Simulation summary

Formula; Symmetry; System; experiment; Functional; Remark; Result
tetragonal Hf-Nb-Ni compound HfNbNi₂; P4/mmm; external pressure of 3 GPa; -; PET-OMat-S (machine-learned potential); -; mean atomic volume 15.0 Å3/atom
monoclinic Ti-W compound TiW₄; C2/m; -; -; DFT (LDA); -; electronic DOS in a window of about ±0.2 eV centered on the Fermi energy 0.584 states/eV per atom
monoclinic CO₂; C2; biaxial ε∥ = -4.5%, (001) plane; -; DFT-PBEsol; -; "elastic strain energy 36.11 meV/atom; average in-plane normal stress (+ tensile, − compressive) -13.91 GPa"
NbRu3O8; Cmmm; -; -; DFT-PBE; -; mean atomic volume 11.0 Å3/atom
GdAu4Si2; P42/mmc; -; -; PBE+U; -; net magnetic moment μ 1.01 μ_B/atom
Sn5SeTe4; I4/mmm; -; -; PET-OMAD-S (machine-learned potential); -; "single-crystal elastic constant C44 9.25 GPa; νH 0.298; longitudinal wave velocity of the polycrystalline aggregate 3.393 km/s; polycrystalline transverse sound velocity 1.821 km/s; θD from elastic constants 194.6 K"
delta-WN; -; under biaxial strain of +3% in the (0001) plane, other dimensions fixed; -; DFT-PBE; -; "electronic DOS in a window of about ±0.2 eV centered on the Fermi energy 0.564 states/eV per atom; ⟨vF⟩ 6.457 10⁵ m/s; elastic strain energy 43.98 meV/atom; average in-plane normal stress (+ tensile, − compressive) 21.17 GPa"
orthorhombic Lu₅Fe₂B₂C₅; Cmmm; -; -; DFT-PBE; -; "a 7.794 Å; unit-cell parameter b 14.19 Å; c-axis lattice parameter 3.374 Å"
trigonal WMoSe₂Te₂; P3m1; -; -; MACE-MPA-0+D3(BJ) (machine-learned potential); -; mean atomic volume 22.3 Å3/atom
monoclinic Hf₃Zr₃SiC₂N₃; Cm; biaxial ε∥ = +0.8%, (001) plane; -; MS2; -; calculated bandgap energy 0.00 eV
rhombohedral BiI₃; -; -; formation enthalpy = -0.3905 eV/atom (298 K); PBE+D3; -; formation energy per atom -0.77 eV/atom
cubic cobalt oxide (Co₃O₄); Fd3̄m; under biaxial strain of +4.5% in the (001) plane, other dimensions fixed; -; DFT-PBE; doubtful; "⟨dNN⟩ 1.953 Å; shortest center-to-vertex distance in the O coordination polyhedron 1.948 Å; largest O–ligand distance in the first coordination shell 1.993 Å"